Simulation summary

[ωB97M-V/C-PCM//B3LYP-D4] solution reaction H2O + Si(OH)3(OIn(OH)2(H2O)) → Si(OH)4 + In(OH)3(H2O) (solvent: water), non-ionized species at 1 mol·L⁻¹ in pure water, solvent not modeled explicitly (remark: checked against only a few measurements): ΔG of reaction (25 °C) = 17.2 kJ mol⁻¹
[HSE] diamond cubic Si [Fd-3m], defect pair of C on a lattice site and the vacancy, charge -1, spin 1/2, about Cs symmetry, nucleus: Si with 4 Si at 2.34 to 2.38 Å, 5.91 Å from the atom with the most spin, mean of 2 alike: atomic spin population (Voronoi partitioning) = 0.025 electrons, PAW-sphere s spin population of the atom = 0.002 electrons, atomic p spin population ρ_p (PAW sphere) = 0.010 electrons